First-principles data

the aqueous cleavage of the Si-Si bond of SiH(OSiH3)2-SiH3 (a cluster model of silicon's native oxide) by OH⁻ (3 further explicit waters, etchant at 1 mol/L, associative path) was studied in B3LYP-D4/C-PCM (remark: this method missed its lab check; rough, as its top isn't a saddle), where its increase in Gibbs energy at 25 °C across the pair of points setting the barrier in ωB97M-V equals 37.8 kJ mol⁻¹.
Within r2SCAN ΔSCF, the C-S pair (C_O–S_O) in m-HfO2 (charge 0, on the O site with 3 Hf at 2.04 to 2.14 Å and the O site with 4 Hf at 2.14 to 2.25 Å, atom: Hf with 5 O at 2.05 to 2.33 Å, 1 C at 2.18 Å and 1 S at 2.55 Å, 2.2 Å from the defect) (remark: such values missed their lab check, which had only other elements; the frozen core may make Hf's shifts 10 to 20% too large) is found to have a Hf 4f core-level shift relative to the perfect crystal of -0.72 eV, an initial-state contribution to the Hf 4f core-level shift relative to the perfect crystal of -0.42 eV and a final-state contribution to the Hf 4f core-level shift relative to the perfect crystal of -0.30 eV.
a shorted ferroelectric capacitor with P4mm BaTiO3(001) meeting the terminal Ru plane of RuAl(001) at both interfaces (17 cation layers, BaO-terminated, CsCl-type RuAl strained to match the film, abrupt interfaces, single domain, layers numbered from the interface the polarization points away from) was studied in r2SCAN+rVV10 (remark: not checked against measurements; the electrode is strained by up to 5.9%), where its local cation–anion polar displacement normal to the interface at cation plane 7 equals 0.11 angstrom, its local cation–anion polar displacement normal to the interface at cation plane 8 equals 0.13 angstrom, its local cation–anion polar displacement normal to the interface at cation plane 9 equals 0.11 angstrom, its local cation–anion polar displacement normal to the interface at cation plane 10 equals 0.13 angstrom, its local cation–anion polar displacement normal to the interface at cation plane 11 equals 0.11 angstrom and its local cation–anion polar displacement normal to the interface at cation plane 12 equals 0.13 angstrom.
Within ωB97M-V/SMD//B3LYP-D4, the aqueous oxidation of the Si-Si bond of Si(OSiH3)(SiH3)2-SiH3 (a cluster model of silicon under its native oxide) by H2O2 (3 extra explicit H2O, [etchant] = 1 M, multistep oxidation pathway) (remark: this method missed its lab check; the change with temperature is unreliable) is found to have a largest free energy barrier at 80 °C measured from the reactants or any preceding minimum of 121.4 kJ mol⁻¹ and a log₁₀(k_TST/s⁻¹) per bond (80 °C, [etchant] = 1 M) of -5.1.
the third transition state in the aqueous cleavage of the Si-F bond of SiH3-F by water (3 further explicit waters, in pure water, associative path; at this point: Si-F breaks and 2 H transfers) was studied in ωB97M-V/SMD//B3LYP-D4, where its Wiberg bond index (WBI) for the Si-F bond to the departing group equals 0.33, its q_IAO(central Si) equals 1.04 e and its leaving-fluorine IAO charge equals -0.66 e.
the Al-terminated θ-CuAl2(110) / L12 Al3Sc(111) junction (listed from the bottom up, matched at 4:3 surface cells, strained by up to 2.1%, close-packed rows parallel) was studied in LAK + Landauer transport (remark: the same calculation in r2SCAN missed its lab check on sharp joins of pure metals; an idealized interface), where its RA equals 1.84 fΩ m², its average electron reflection probability R from the lower CuAl2 side equals 65.8 %, its mean reflection probability, electrons incident from upper Al3Sc equals 45.1 % and its Landauer conductance per unit area equals 0.3021 ×10¹⁵ S/m².
Within PBEsol, a symmetric Σ5 [001] tilt grain boundary on the (310) plane of CsCl-type RuAl containing Mo in place of Al (1.18 solute atoms/nm²) (remark: not checked against measurements; the solute's site lies off the boundary plane) is found to have a ΔE_seg, most stable site, referenced to the like site in bulk RuAl (negative for binding) of 0.36 eV.
an SnS-type monolayer of GeS (at -2% strain along the zigzag axis with the other axis held, relaxed from a polar start) was studied in r2SCAN (remark: not checked against measurements), where its length of the armchair lattice vector equals 4.690 angstrom, its unit-cell length along the zig-zag direction equals 3.465 angstrom, its vertical centre-to-centre distance between the highest and lowest atoms equals 2.62 angstrom, its ferroelectric displacement of the metal atoms in the armchair direction equals 0.729 angstrom, its 2D polarization (in-plane) equals 577 pC/m and its mean effective charge of a metal cation over its polar off-centre shift equals 4.0 e.
Within HSE06 on r2SCAN+rVV10 geometries, the antipolar Pbca phase of HfO2 with 12.5% of the cations replaced by Al, another 6.25% by Ge and 3.12% of the O atoms removed for charge compensation (zero stress, one Hf26Al4Ge2O62 special quasirandom structure (SQS)) (remark: not checked against measurements) is found to have a theoretical bandgap (counting any defect levels) of 5.69 eV.
bulk ZnO (P63mc) in which scandium occupies 2.78% of the zinc positions (impurity density 1.2×10²¹ cm⁻³) (regularly spaced neutral dopants, constrained to the pristine r2SCAN cell, no SO coupling) was studied in LAK on r2SCAN geometries (remark: not checked against measurements), where its free electrons per dopant equals 1.
Li at an interstitial site (Li_i) in NiSi (space group Pnma) was studied in optB86b-vdW on r2SCAN geometries (remark: not checked against measurements), where its solution energy of Li relative to bulk Li equals 1.48 eV.
an isolated system of one neutral germanium atom and one neutral bismuth atom (lowest electronic state obtained, classical binary collision, repulsive part of the potential only, energy in the centre-of-mass frame) was studied in scalar-relativistic CCSD(T) (remark: not checked against measurements), where its transport cross section at 100 eV equals 4.99 Å² and its transport cross section at 300 eV equals 3.25 Å².
Within LAK on r2SCAN geometries, a Zn atom (neighbours O at 1.87, 1.97, 2.01, 2.24 and 2.34 Å; nearest metal Ga at 2.84 Å; 3.97 Å from the defect) at interstitial H (charge 0; as H on metal; nearest metals Zn at 1.8 Å, Zn at 1.9 Å, Zn at 2.8 Å, Zn at 3.1 Å and Ga at 3.3 Å) in amorphous Ga-Zn oxide (Ga:Zn = 2:1) (remark: a learned potential made the glass; the isotropic part lacks core polarization; this form is never the stable one in HSE06) is found to have a ⁶⁷Zn isotropic hyperfine parameter A_iso of 19.6 MHz, a ⁶⁷Zn hyperfine coupling Axx (smallest-magnitude principal value) of 16.6 MHz, an intermediate-magnitude ⁶⁷Zn A-tensor principal component of 17.9 MHz and a ⁶⁷Zn hyperfine coupling Azz (largest-magnitude principal value) of 24.4 MHz.
Within scalar-relativistic CCSD(T), an isolated pair of neutral Y and Bi atoms (lowest electronic state found, classical scattering by the repulsive part of the potential, by centre-of-mass energy) (remark: not checked against measurements; less sure, as one determinant describes the pair poorly) is found to have a transport cross section at 100 eV of 6.00 Å², a transport cross section at 300 eV of 3.74 Å², a transport cross section at 1000 eV of 2.09 Å² and a transport cross section at 3000 eV of 1.15 Å².
Within ωB97M-V//ωB97X-D3(BJ), gaseous CH3CHFCH3 (name: 2-fluoropropane) is found to have an adiabatic ionisation energy of 10.77 eV.
180° domain wall on (010) in ferroelectric orthorhombic Pca2_1 Hf0.5Zr0.5O2 with N substituted for O at the wall (with the tetragonal pattern reversed and the polar layers in register, which is locally Pbca, cations ordered in planes that alternate along c, at +1% biaxial strain across the polar axis, charge -1, defect at (0.25, 0.75, 0.25) of the non-polar parent's cell, 3-fold O site, one defect per 53 Å² of wall, wall moving with oxygen crossing the cation plane) was studied in r2SCAN on r2SCAN+rVV10 geometries (remark: not checked against measurements), where its domain-wall propagation barrier in the absence of the defect, at equal wall area equals 0.820 eV.